Simulation summary

Q: What does DD-RSH-CAM give for the point defect V_P in Ba3Si4P6 (P21/m) (4f position, fractional coordinates 0.29, 0.0, 0.18)?
A: The (3+/+) CTL above the VBM is 0.04 eV, the (3+/+) CTL below the CBM is 1.10 eV, the (+/0) CTL above the VBM is 1.13 eV and the (+/0) CTL below the CBM is 0.00 eV.

Task: estimate the r²SCAN with HSE06 band edges result for the point defect Mg_In in In4Sn3O12 (P1) (Wyck. 1a, frac. coords. 0.53 0.29 0.18, most defect-favoring growth limit).
Answer: formation energy with the Fermi level at midgap 1.47 eV